Calculated properties

Formula  Symmetry  System  Functional  Remark  Result
polar orthorhombic (Pca21) HfO2 with Y on 3.12% of the cation sites, Gd on 3.12% of the cation sites and compensating vacancies on 1.56% of the O sites  -  stress-free, one quasi-random Hf30YGdO63 cell, single domain, axis 1 the long one and 3 along the polarization as counted from fluorite  DFT (LDA)  not checked against measurements  stiffness tensor element c11 405 GPa; stiffness tensor element c22 396 GPa; stiffness tensor element c33 387 GPa; stiffness tensor element c23 135 GPa; stiffness tensor element c13 133 GPa; stiffness tensor element c12 166 GPa
gas-phase dissociative ionization e⁻ + SeCl(OEt) → Se(OEt)⁺ + Cl + 2 e⁻  -  -  PBE0-D3(BJ)//ωB97X-D3(BJ)  not checked against measurements  thermochemical onset at 0 K 11.18 eV
amorphous hydrogenated silicon carbonitride (a-SiCN:H) containing 21 at.% hydrogen (Si₄₆N₃₂C₂₆H₂₈ model)  -  one NO molecule, site of lowest insertion energy in one supercell, nearest atom of the unperturbed glass 2.15 Å from its center, tightest contact N–H 2.45 Å, thermal motion neglected  r2SCAN+rVV10  the glass is a bond-switching model; bonds of the glass change; the search can miss sites where the gas takes an electron or reacts; for the intact gas, which may also react with the glass  highest harmonic frequency of the guest (host atoms fixed) 1830 cm⁻¹; ω_harm of the guest (2nd highest mode, fixed host) 240 cm⁻¹; 3rd highest harmonic frequency from the guest-only partial Hessian 170 cm⁻¹; 4th highest harmonic frequency of the guest (host atoms fixed) 90 cm⁻¹; 5th highest harmonic frequency of the guest (host atoms fixed) 80 cm⁻¹; 6th highest harmonic frequency of the guest (host atoms fixed) 60 cm⁻¹
Si0.5Ge0.5(100)-(2×1), with one H on each dimer atom  -  band of the Ge-H stretch of GeH bonded to two Ge and Si (one mode per cell) at the reacting site after the step Si-H* + Hf(NMe2)4 → Si-Hf(NMe2)3* + HNMe2, 1.2 nm² cell  DFT-PBEsol  one random arrangement of the alloy; the product may have lower forms  average interatomic distance in the bonds that stretch 1.558 Å
V_O with added N near the a-SiO₂/a-InGaZnO₄ interface  -  0.3 Å from interface 1 on the amorphous SiO₂ side  DFT-HSE06  one site in one model; a nearby site is lower; a lower state of another sort isn't counted; includes a wider rearrangement of the stack; not checked against measurements  reaction energy for defect passivation using N₂ molecules as source or sink of atoms, Fermi level at the middle of the amorphous InGaZnO₄ band gap (exothermic negative) 1.25 eV; passivation reaction energy at the midgap Fermi level of amorphous InGaZnO₄, NH₃ consumed and 3/2 H₂ formed (negative if exothermic) 2.36 eV
*CH₃CH₂C(O)CHCCHCH + *O → *CH₃CH₂C(O)CHCCHC + *OH on Ir(211)  -  -  harmonic transition-state theory on r2SCAN+rVV10//rev-vdW-DF2  the same calculation in rev-vdW-DF2 missed its lab check on barriers  log10 of the forward rate coefficient in s⁻¹ per surface site at 200 °C, for unit coverages of the reactants -3.6; log10 of the forward rate coefficient in s⁻¹ per surface site at 300 °C, for unit coverages of the reactants -0.7; log10 of the forward rate coefficient in s⁻¹ per surface site at 400 °C, for unit coverages of the reactants 1.4; log10 of the backward rate constant in site⁻¹ s⁻¹ at 300 °C and unit coverages -1.5
gaseous Co(allyl)(CO)3⁺  -  doublet, cation of: (allyl)tricarbonylcobalt  ωB97X-D3(BJ)  -  Hirshfeld charge on Co 0.13 e; Hirshfeld fragment charge q(allyl) 0.33 e; Hirshfeld charge per carbonyl ligand 0.18 e; Hirshfeld spin population on the Co atom 1.07; Hirshfeld spin population on the allyl ligand -0.11; Hirshfeld spin population per carbonyl ligand (minimum value) 0.00
CH₂C(C)CH₂/Mo(111) adsorption system  -  -  rev-vdW-DF2  -  q_ads (Bader) -1.54 e; work function change upon adsorption at one adsorbate per 1.2 nm² -0.18 eV; upper end of the adsorbate's harmonic vibrational spectrum 3105 cm⁻¹
gas-phase reaction Ag(OEt) → AgH + MeCHO  -  -  ωB97M-V//PBE0-D3(BJ)  not checked against measurements  reaction enthalpy change, ΔH_rxn (298 K) 22.5 kJ mol⁻¹; G(products) − G(reactants) at 298 K and 1 bar -19 kJ mol⁻¹; G(products) − G(reactants) at 500 K and 1 bar -48 kJ mol⁻¹; G(products) − G(reactants) at 700 K and 1 bar -77 kJ mol⁻¹
sinoite (Si₂N₂O)  -  defect pair of interstitial hydrogen and an oxygen antisite on the nitrogen site, charge 0, C1 symmetry, atom: the defect's H, with 1 Si as neighbours  DFT-r2SCAN  -  single-atom spring constant k_max along the stiffest direction with all other atoms clamped 20.1 eV/Å²; self-force constant along the middle principal axis with the rest of the lattice frozen 4.04 eV/Å²; on-site IFC (softest axis, other atoms fixed) 2.46 eV/Å²; harmonic zero-point energy difference (H minus D) 75 meV
In-Ga-Zn oxide (amorphous, 1:2:1 metal atomic ratio)  -  O atom (bonded to 2 Ga and 1 Zn; 2.71 Å from the defect) at an O vacancy (charge 0; the missing O was bonded to 3 Ga; nearest metals Ga at 1.6 Å, Ga at 1.6 Å, Ga at 2.4 Å, Ga at 3.2 Å and Zn at 3.4 Å)  DFT-r2SCAN  not checked against measurements; a learned potential made the glass; with the core hole its sign may differ  initial-state ΔBE(O 1s) vs. the O mean in the defect-free film -0.16 eV; initial-state chemical shift of the O 1s XPS binding energy from the same atom's defect-free value -0.02 eV
amorphous indium gallium oxide with an atomic In:Ga ratio of 3:1  -  hydroxyl's O at interstitial H (charge +1)  LAK ΔSCF on r2SCAN geometries  a learned potential made the glass; some sites aren't minima in HSE06; some sites include a lasting rearrangement of the glass  1σ spread of the O 1s core-level binding-energy shift over 16 sites 0.31 eV
amorphous Si3N4 with 4.3 NH2 and 4.3 NH per nm²  -  reaction N-H* + Hf(NMe2)4 → N-Hf(NMe2)3* + HNMe2 (Hf(NMe2)4 = tetrakis(dimethylamido)hafnium) at a full inhibitor layer of trichloro(propyl)silane (bound by Si(nPr)Cl3 + H* → SiC3H7Cl2* + HCl; 2.6 per nm²), less one molecule per cell,, 1.16 nm² cell, gas at 10 Pa  transition-state theory on r2SCAN+rVV10  not checked against measurements; its edge-sharing tetrahedra may be unusually reactive; one patch of a glass that a learned potential made; the slab has a lower form; with estimated vibrations  Arrhenius parameter Ea for the rate constant from the adsorbed state at 250 °C 1.15 eV; log10(ν / s⁻¹) of the reaction out of the adsorbed state at 250 °C 8.5; log10 of the first-order rate constant for reaction of the adsorbed species, in s⁻¹, at 250 °C -2.6; log10 kr (reverse reaction, kr in s⁻¹) at 250 °C 9.2; decadic logarithm of the reaction probability per incident molecule at 250 °C -16.7
dissociation of adsorbed CH₃C(CH₃)NC into adsorbed CH₃C(CH₂)NC and H on the Ni/Si-terminated NiSi(111) surface  -  -  harmonic transition-state theory on rev-vdW-DF2  this method missed its lab check on barriers  log10 k_fwd (s⁻¹) at 200 °C -1.9; log10 k_fwd (s⁻¹) at 300 °C 0.5; log10 k_fwd (s⁻¹) at 400 °C 2.3
OH-terminated amorphous Al₂O₃ (7.2 OH nm⁻²)  -  reaction O-H* + SiH3Me → O-SiH2Me* + H2 (SiH3Me = methylsilane), 1.11 nm² slab cell, gas phase at 10 Pa  transition-state theory on r2SCAN+rVV10  this method missed its lab check on sticking probabilities; a higher saddle may lie on the way; includes a surface proton's move; one patch of a glass that a learned potential made; other bonds change too; the slab has a lower form  Arrhenius parameter Ea for the rate constant from the adsorbed state at 250 °C 0.60 eV; log10(ν / s⁻¹) of the reaction out of the adsorbed state at 250 °C 10.5; log10 of the first-order rate constant for reaction of the adsorbed species, in s⁻¹, at 250 °C 4.7
am-InGaZnO₄  -  In atom (neighbours O at 2.07, 2.08, 2.16, 2.21 and 2.29 Å; nearest metal Zn at 3.01 Å; 4.02 Å from the defect) at an O vacancy (charge +1; the missing O was bonded to 2 In and 2 Zn; nearest metals Zn at 1.9 Å, In at 2.1 Å, In at 2.4 Å, Ga at 3.0 Å and Zn at 3.4 Å)  LAK on r2SCAN geometries  a learned potential made the glass; it may ionize in a larger cell; this form is never the stable one in HSE06  integrated s spin density within the atom's PAW sphere 0.004 electrons; p-orbital spin population in the atom's PAW sphere 0.000 electrons; d-orbital spin population in the atom's PAW sphere 0.000 electrons
amorphous SiO2 with one OH group to six Si (modelled as Si36O75H6)  -  one HCl molecule, at one cell's lowest site, centred 3.33 Å from the nearest atom of the undisturbed glass, closest contact H to O 2.00 Å  rev-vdW-DF2 on r2SCAN+rVV10 geometries  not checked against measurements; the glass is a bond-switching model  binding energy of the dissolved species in the host (free gas as zero, negative if bound) -0.54 eV
In-Ga-Zn oxide (amorphous, 3:1:2 metal atomic ratio)  -  O atom (neighbours In at 2.09 Å (which has 5 O), In at 2.16 Å (6 O), In at 2.19 Å (6 O); 3.59 Å from the defect) at an O vacancy (charge +2; the missing O was bonded to 2 In and 1 Ga; nearest metals Ga at 2.4 Å, In at 2.6 Å, Ga at 3.2 Å, In at 3.3 Å and Zn at 3.4 Å)  LAK ΔSCF on r2SCAN geometries  not checked against measurements; a learned potential made the glass; without the cell's charged background, about 0.2 eV higher per unit of positive charge  O 1s binding energy relative to the average for oxygen in the defect-free film -0.11 eV
N at the coincidence interface of Ru(0001) with two sheets of graphene  -  most stable interstitial site, one solute atom per 0.82 nm², matched at 13:16 surface cells, rotated by 13.9°, graphene strained by -1% and -1%  r2SCAN+rVV10  not checked against measurements; an idealized interface, with no sites tried inside the graphene  segregation energy relative to an interstitial site in bulk Ru (negative = favorable segregation) -1.83 eV
Si–N bond cleavage in the silicon oxynitride cluster model Si(OSiH₃)₂(NH₂)-NHSiH₃ by HF in aqueous solution  -  microsolvated by 3 extra waters, 1 mol/L etchant, associative route  PBE0-D3(BJ)/SMD//B3LYP-D4  this method missed its lab check; probably overstates the barrier, as another protonated group would leave first; ωB97M-V's Si-N barriers are far below those from measured etch rates  Gibbs free energy of activation ΔG‡ at 25 °C for the greatest climb from the reactants or any previously reached minimum 47.3 kJ mol⁻¹; lg(k/s⁻¹) per bond from Eyring theory at 25 °C and c(etchant) = 1 mol/L 4.5
the reaction Hf(HBr)(NH)* → Hf(NH)* + HBr* on Hf/N-terminated HfN(100)  -  -  RPBE//rev-vdW-DF2  the program warned about an electronic state; a pose with a barely broken bond is lower; a lower path, on which other bonds change too, may exist; a reactant or product has no intact minimum  Ea from the adsorbed reactant 0.76 eV
the gas-phase reaction Zr(nPr)4 → Zr(nPr)3 + nPr  -  -  a collision-limit estimate on CCSD(T)//PBE0-D3(BJ)  not checked against measurements  upper-limit estimate of log10(k∞ / s⁻¹) at T = 200 °C -12.9; upper-limit estimate of log10(k∞ / s⁻¹) at T = 300 °C -7.1; upper-limit estimate of log10(k∞ / s⁻¹) at T = 400 °C -3.0
interstitial molecular H₂ in amorphous indium zinc oxide (In:Zn = 5:1)  -  mean over sites beside voids  DD-PBE0 + transition-state theory with r2SCAN prefactors  a learned potential made the glass; not checked against measurements  log10(Γ/s⁻¹) of the minimum-barrier H₂ → H(metal) + hydroxyl transition, q = 0, T = 100 °C 4.0; log10(Γ/s⁻¹) of the minimum-barrier H₂ → H(metal) + hydroxyl transition, q = 0, T = 250 °C 6.4; log10(Γ/s⁻¹) of the minimum-barrier H₂ → H(metal) + hydroxyl transition, q = 0, T = 400 °C 7.8
MgO  Fm-3m  La on Mg's site  DFT-HSE06  this charge state isn't settled  nearest-neighbor La-O distance (charge state +1) 2.27 Å; off-center displacement of La (charge state +1) 0.01 Å
bismuth volume diffusion in crystalline fcc copper  -  -  DFT-PBEsol  the same calculation in r2SCAN missed its lab check  Ea (diffusion, incl. any defect formation) 1.56 eV
interstitial O impurity at the asymmetric Σ75 grain boundary (3 4̄ 0)/(2 1̄1 10) of bcc W, misorientation angle 52.2°  -  number 83 of 117 candidate sites, most stable first, ranked by a machine-learned force field, solute areal density 0.66 nm⁻²  LAK + Landauer transport  the same calculation in r2SCAN missed its lab check on pure metals' clean boundaries  ΔγGB (specific resistance change from the clean GB) -0.020 fΩ m²; area-normalized resistance 1.99 fΩ m²; mean reflection coefficient for electrons arriving from the (3 4̄ 0) grain 58.6 %; mean reflection coefficient for electrons arriving from the (2 1̄1 10) grain 58.3 %; Landauer conductance per unit cross-sectional area 0.2944 ×10¹⁵ S/m²
bare (0001) face of ruthenium  -  reaction Ru(tmm)(CO)3 → Ru(tmm)(CO)3* (between the inhibitors; Ru(tmm)(CO)3 = tricarbonyl(trimethylenemethane)ruthenium) at a full inhibitor layer of thiophene (bound by thiophene → C4H4S*; 2.5 per nm²), less one molecule per cell,, 1.57 nm² slab cell, gas phase at 10 Pa  transition-state theory on r2SCAN+rVV10  not checked against measurements; from a constrained structure, not a true saddle; the top may be a constrained point on the way into the layer; with estimated vibrations  log10(ν / s⁻¹) of the reaction out of the adsorbed state at 250 °C 12.8; log10 of the first-order rate constant for reaction of the adsorbed species, in s⁻¹, at 250 °C 11.3
gas-phase dissociative electron attachment e⁻ + AlH(SiMe3) → Al(SiMe3)⁻ + H  -  -  r2SCAN-D4//ωB97X-D3(BJ)  not checked against measurements  thermochemical onset at 0 K 1.77 eV
amorphous SiO2 with 4.1 OH per nm²  -  loss peak (mostly the O-H stretch of OH bonded to Si) in the infrared difference spectrum (after less before, reacting groups only, field normal to the surface, 20 cm-1 line width) of the step O-H* + O-MoCl4* → (O)2MoCl3* + HCl (earlier: MoCl5 binds at O-H and loses Cl as HCl), 1.5 nm² cell  r2SCAN+rVV10  such values missed their lab check in r2SCAN+rVV10; one small patch, and a learned potential made the glass; the product may have lower forms  wave number (harmonic) 3807 cm⁻¹
amorphous Ga-Zn oxide (Ga:Zn = 2:1)  -  O atom (bonded to 2 Ga and 2 Zn; to 2 Ga and 1 Zn without the defect; 2.89 Å from the defect) at an O vacancy holding one H (charge -1; as H on metal; the missing O was bonded to 3 Ga; nearest metals Ga at 1.8 Å, Ga at 2.4 Å, Ga at 2.5 Å, Ga at 2.6 Å and Zn at 3.0 Å)  DFT-r2SCAN  not checked against measurements; a learned potential made the glass; metals trap two of the electrons, and in HSE06 such forms are almost never as stable as charge +1; without the cell's charged background, about 0.2 eV higher per unit of positive charge; with the core hole its sign may differ  initial-state ΔBE(O 1s) vs. the O mean in the defect-free film 0.47 eV; initial-state chemical shift of the O 1s XPS binding energy from the same atom's defect-free value 0.15 eV
Mg-Ta co-doped h-BN-like AlN (8.33% Mg, 4.17% Ta of cation sites), constrained to be planar  -  fully relaxed Al₄₂Mg₄Ta₂N₄₈ supercell, one special quasi-random structure  r2SCAN+rVV10  not checked against measurements  a 3.327 Å; lattice constant c 4.168 Å
slab model of the orthorhombic Pca21 Hf₀.₅Zr₀.₅O₂ (101) surface (free-standing, 8 cation layers)  -  polarization along the c axis, alternating Hf/Zr layers, NH₂⁻ added to the positive side and H⁺ to the negative side, 1 of each per 37 Å² surface cell  r2SCAN on r2SCAN+rVV10 geometries  not checked against measurements  surface formation energy (mean of both faces, relative to the crystal and free NH3 at 0 K) 1.41 J/m2; energy with respect to the bulk monoclinic (P21/c) phase and isolated NH₃ at 0 K 459.1 meV per cation; bulk energy difference ΔE, parent phase minus monoclinic (P21/c) phase 54.6 meV per cation; total-energy change per pair of compensating surface charges, relative to the bare film, with NH₃ consumed (negative if favored) -2.491 eV